DFT results

PBEsol predicts that YLu$_{5}$O$_{9}$ [P3m1] has a formation energy from the elements of -3.55 eV/atom.
PET-MAD-S 1.6+D3(BJ) (machine-learned potential) predicts that Zn$_{2}$HgCdSe$_{4}$ [R3m] has a formation energy from the elements of -0.65 eV/atom.
HSE06 gives Sn3PtS3Se5 [P3m1] (remark: doubtful: it includes the strain energy of another functional's geometry) a formation energy from the elements of -0.39 eV/atom.
HSE06 predicts that CaPdCu [Imma] has a formation energy from the elements of -0.54 eV/atom.